{"compound": "SrCdSbF", "space_group": "P4/nmm", "system": "(100) surface, 4.4 Å film", "method": "DFT-PBEsol", "ionization energy [eV]": 3.65}
{"compound": "BiSbSe₃", "system": "neutral V_Se center (next to 3 Bi and 3 Sb) in a sheet, supercell of 35 atoms", "method": "revTPSS", "remark": "doubtful", "ionization energy [eV]": 5.44}
{"compound": "Ta2O5", "space_group": "Cmmm", "system": "(010) surface, 6.5 Å film", "method": "DFT-PBE", "ionization energy [eV]": 5.63}
{"compound": "hexagonal GaTe", "space_group": "P63/mmc", "system": "sheet, 1 layer", "experimental value": "GaTe (C2/m): ionisation energy = 4.95 eV", "method": "PBE+D3", "ionization energy [eV]": 5.24}
{"compound": "(101)-oriented indium monotelluride surface", "space_group": "I4/mcm", "system": "film 10.8 angstroms in thickness", "method": "HSEsol", "ionization energy [eV]": 4.35}
{"compound": "(100)-oriented ordered AlP₀.₆As₀.₄ surface", "space_group": "Imm2", "system": "film 7.9 angstroms in thickness", "method": "HSE06@PBE", "ionization energy [eV]": 6.06}
{"compound": "Sc2AlN3", "space_group": "Immm", "system": "(001) surface, 9.2 Å film", "method": "DFT-PBE", "ionization energy [eV]": 3.30}
{"compound": "barium sulfide", "system": "slab cut parallel to the (110) plane, thickness ≈ 11 Å, Pb substituted for the outermost Ba", "method": "PW91", "ionization energy [eV]": 5.23}
{"compound": "(112̄0)-oriented rhombohedral aluminum carbide surface", "space_group": "R3̄m", "system": "film 5.0 angstroms in thickness", "method": "r2SCAN+D3(BJ)", "ionization energy [eV]": 4.77}
{"compound": "(010)-oriented indium oxide surface", "space_group": "Pbcn", "system": "film 11.2 angstroms in thickness", "experimental value": "In2O3 (Ia-3): ionisation energy = 8.15 eV", "method": "DFT-PBEsol", "ionization energy [eV]": 6.30}
{"compound": "Ga₃Te₂Se", "space_group": "C2/m", "system": "nanosheet, 2-layer-thick film", "method": "MS2", "ionization energy [eV]": 5.22}
{"compound": "(112̄0)-oriented In₂GaP₃ surface", "space_group": "P3m1", "system": "film 4.1 angstroms in thickness", "method": "optB88-vdW", "ionization energy [eV]": 5.44}
{"compound": "tellurium", "system": "slab cut parallel to the (0001) plane, ≈12-Å-thick layer", "method": "HSE03", "ionization energy [eV]": 5.43}
{"compound": "chalcopyrite CdGeAs2", "space_group": "I-42d", "system": "(110) surface, 8.4 Å film", "method": "r2SCAN+D3(BJ)-ATM", "ionization energy [eV]": 5.21}
{"compound": "platinum disulfide", "space_group": "P3̄m1", "system": "nanosheet, 4-layer-thick film", "method": "DFT-HSE06", "ionization energy [eV]": 5.72}
{"compound": "(101̄0)-oriented wurtzite gallium phosphide surface", "system": "film 13.4 angstroms in thickness", "experimental value": "GaP (F-43m): ionisation energy = 5.86 eV", "method": "DFT-PBE", "ionization energy [eV]": 5.22}